With PBE0-D3(BJ)/SMD//B3LYP-D4, we obtain for H$_{3}$PO$_{4}$-mediated Zr–O bond scission in the ZrO$_{2}$ model cluster Zr(OH)$_{2}$F-OZr(OH)$_{3}$ in water (3 further explicit waters, etchant at 1 mol/L, a path on which the metal first binds the new group) (remark: this method missed its lab check; the metal has fewer neighbors than in many solids, so may react far more easily than its film; the metal may hold too few waters; ωB97M-V's barriers on metals are below measured ones; forms with a further bridge, which can be much lower, were left out) a free energy of activation ΔG$_{act}$ (25 °C, max. rise from reactants or any prior minimum, even off-path) of 44.6 kJ mol⁻¹ and a log10 k (Eyring, per bond, k in s⁻¹, 25 °C, 1 M etchant) of 5.0. Calculations on HF-mediated Zn–S bond scission in the ZnS model cluster Zn(OH)(H$_{2}$O)$_{2}$-SH in water (3 further explicit waters, etchant at 1 mol/L, a path on which the metal first binds the new group) with r²SCAN-D4/SMD//B3LYP-D4 (remark: this method missed its lab check; the metal has fewer neighbors than in many solids, so may react far more easily than its film; the metal may hold too few waters; ωB97M-V's barriers on metals are below measured ones) yield an effective activation Gibbs energy at 25 °C (maximum rise above the lowest preceding minimum, reactants included) of 65.1 kJ mol⁻¹ and a log10 k (Eyring, per bond, k in s⁻¹, 25 °C, 1 M etchant) of 1.4. Calculations on the breaking of the Si-O bond in a cluster model of SiO$_{2}$, Si(OH)$_{3}$-OSi(OH)$_{2}$F, on reaction with OH⁻ in the aqueous phase (3 further explicit waters, etchant at 1 mol/L, associative path) with r²SCAN-D4/SMD//B3LYP-D4 (remark: this method missed its lab check) yield an effective activation Gibbs energy at 25 °C (maximum rise above the lowest preceding minimum, reactants included) of 59.5 kJ mol⁻¹ and a log10 k (Eyring, per bond, k in s⁻¹, 25 °C, 1 M etchant) of 2.4. Calculations on the aqueous cleavage of the Si-O bond of Si(NHSiH3)2(OH)-OSiH3 (a cluster model of silicon oxynitride) by acid hydrolysis with H3O⁺ (3 further explicit waters, etchant at 1 mol/L, an alternative to the lowest path found, associative path) with ωB97M-V/C-PCM//B3LYP-D4 (remark: this method missed its lab check; rough, as a constrained structure stands in for a saddle) yield an effective activation Gibbs energy at 25 °C (maximum rise above the lowest preceding minimum, reactants included) of 65.1 kJ mol⁻¹. With DLPNO-CCSD(T)/CBS//B3LYP-D4 plus ωB97M-V/SMD solvation, we obtain for H$_{3}$PO$_{4}$-mediated Si–O bond scission in the SiO$_{2}$ model cluster Si(OH)F$_{2}$-OSiH$_{3}$ in water (1 further explicit water, etchant at 1 mol/L, associative path) (remark: this method missed its lab check) an effective activation Gibbs energy at 25 °C (maximum rise above the lowest preceding minimum, reactants included) of 60.8 kJ mol⁻¹ and a log10 k (Eyring, per bond, k in s⁻¹, 25 °C, 1 M etchant) of 2.1. Calculations on the aqueous cleavage of the Si-N bond of Si(CH3)(NH2)2-NHSiH3 (a cluster model of SiCN) by H2F3⁻ (3 further explicit waters, etchant at 1 mol/L, associative path) with ωB97M-V/C-PCM//B3LYP-D4 (remark: this method missed its lab check; probably overstates the barrier, as another protonated group would leave first; ωB97M-V's Si-N barriers are far below those from measured etch rates) yield an effective activation Gibbs energy at 25 °C (maximum rise above the lowest preceding minimum, reactants included) of 40.5 kJ mol⁻¹ and a log10 k (Eyring, per bond, k in s⁻¹, 25 °C, 1 M etchant) of 5.7. Calculations on the aqueous cleavage of the Ge-O bond of Ge(GeH3)(OH)2-OGeH3 (a cluster model of germanium's native oxide) by H2O2 (keeping its O-O bond) (3 further explicit waters, etchant at 1 mol/L, an alternative to the lowest path found, associative path) with r²SCAN-D4/SMD//B3LYP-D4 (remark: this method missed its lab check) yield an effective activation Gibbs energy at 25 °C (maximum rise above the lowest preceding minimum, reactants included) of 62.8 kJ mol⁻¹. Calculations on the aqueous cleavage of the Si-O bond of Si(CH3)2(OH)-OSiH3 (a cluster model of a low-k organosilicate) by H3PO4 with H3O⁺ (3 further explicit waters, etchant at 1 mol/L, its parts already together, direct path with no adduct) with ωB97M-V/C-PCM//B3LYP-D4 (remark: this method missed its lab check) yield an effective activation Gibbs energy at 25 °C (maximum rise above the lowest preceding minimum, reactants included) of 88.5 kJ mol⁻¹ and a base-10 logarithm of the per-bond Eyring rate in s⁻¹ at 25 °C and a pre-associated etchant concentration of 1 mol L⁻¹ of -2.7. Calculations on the breaking of the Mo-O bond in a cluster model of MoO$_{3}$, MoO$_{2}$(OH)-OMoO$_{2}$OH, on reaction with HF$_{2}$⁻ in the aqueous phase (4 further explicit waters, etchant at 1 mol/L, an alternative to the lowest path found, a path on which the metal first binds the new group) with r²SCAN-D4/SMD//B3LYP-D4 (remark: this method missed its lab check; the metal has fewer neighbors than in many solids, so may react far more easily than its film; the metal may hold too few waters; ωB97M-V's barriers on metals are below measured ones; forms with a further bridge, which can be much lower, were left out) yield an effective activation Gibbs energy at 25 °C (maximum rise above the lowest preceding minimum, reactants included) of 31.4 kJ mol⁻¹. Calculations on the Si–H cleavage reaction of SiH(OH)$_{2}$-H with OH⁻ in water (3 further explicit waters, etchant at 1 mol/L, associative path) with r²SCAN-D4/SMD//B3LYP-D4 (remark: this method missed its lab check) yield an effective activation Gibbs energy at 25 °C (maximum rise above the lowest preceding minimum, reactants included) of 46.7 kJ mol⁻¹ and a log10 k (Eyring, per bond, k in s⁻¹, 25 °C, 1 M etchant) of 4.6. Calculations on the aqueous cleavage of the Si-N bond of SiF3-N(SiH3)2 (a cluster model of silicon nitride) by OH⁻ (4 further explicit waters, etchant at 1 mol/L, associative path) with PBE0-D3(BJ)/SMD//B3LYP-D4 (remark: this method missed its lab check; ωB97M-V's Si-N barriers are far below those from measured etch rates) yield an effective activation Gibbs energy at 25 °C (maximum rise above the lowest preceding minimum, reactants included) of 73.5 kJ mol⁻¹ and a log10 k (Eyring, per bond, k in s⁻¹, 25 °C, 1 M etchant) of -0.1. Calculations on the hydrolysis of the Si-Si bond in Si(SiH$_{3}$)F$_{2}$-SiH$_{3}$ (a cluster model of silicon) in aqueous solution (1 further explicit water, in pure water, direct path with no adduct) with PBE0-D3(BJ)/SMD//B3LYP-D4 (remark: this method missed its lab check) yield an effective activation Gibbs energy at 25 °C (maximum rise above the lowest preceding minimum, reactants included) of 108.3 kJ mol⁻¹ and a base-10 logarithm of the per-bond Eyring rate (s⁻¹) in neat water at 25 °C of -6.2.